Computed values

| crystal | space group | system | functional | m_e* [m_0] |
|---|---|---|---|---|
| Cu3Ga5As2Se6 | P-42m | - | r2SCAN | 0.08 |
| chalcopyrite copper aluminum selenide | - | - | r2SCAN | 0.16 |
| Ba2ThPoO6 | P21/c | - | r2SCAN | 0.74 |
| BaTeO3 | R3m | - | r2SCAN | 0.48 |
| KSbO2 | C2/c | - | r2SCAN | 0.65 |
| Li8ZrO6 | R-3 | - | r2SCAN | 2.98 |
| anti-Ruddlesden-Popper Ca4Sb2O | I4/mmm | - | r2SCAN | 0.27 |
| Ac2CCl2 | R-3m | - | r2SCAN+D4 | 0.68 |
| PbHgI4 | C2/m | - | r2SCAN | 0.40 |
| C2H | R-3m | - | r2SCAN | 0.38 |
| ordered Ba0.5Sr0.5S | R-3m | - | r2SCAN | 0.44 |
| TiSnO3 | P-31m | - | r2SCAN+rVV10 | 2.78 |
| Bi3O2S2Cl | I4mm | - | r2SCAN+D4 | 0.23 |
| SrMgIn2O5 | Cmcm | - | r2SCAN | 0.31 |
| caesium calcium iodide | P6_3/mmc | carriers: both | HSE06 with spin-orbit coupling where it matters | 0.70 |
| ZnGeTeO6 | P312 | - | r2SCAN | 0.29 |
| Al2SiO5 | Pnnm | - | r2SCAN | 0.47 |
| BaPb2O3 | R-3m | - | r2SCAN | 0.41 |
| CuAuCl4 | C2/c | - | r2SCAN | 1.01 |
| BaMg2Sb2 | P-3m1 | - | r2SCAN+rVV10 | 0.36 |
| ordered CaSe0.5S0.5 | R-3m | - | r2SCAN | 0.42 |
| silicon diiodide | P-3m1 | - | r2SCAN+rVV10 | 0.35 |
| RbNbSe2 | P63/mmc | - | r2SCAN | 0.86 |
| copper zinc tin sulphide | I-4 | - | r2SCAN | 0.14 |
| AgFeSe2 | P-4m2 | - | r2SCAN | 2.40 |
| Bi2SiO5 | Aem2 | - | r2SCAN | 0.48 |
| GaTeCl | Pnnm | - | r2SCAN+D4 | 0.47 |
| Tl4SeCl2 | Cc | - | r2SCAN+rVV10 | 0.34 |
| ZnIn2S4 | R3m | - | r2SCAN | 0.19 |
| LiZn2InO4 | Pc | - | r2SCAN | 0.28 |
| TlIn3I4 | Pm | - | r2SCAN | 0.28 |
| copper tungsten selenide | Pma2 | - | r2SCAN+D4 | 0.93 |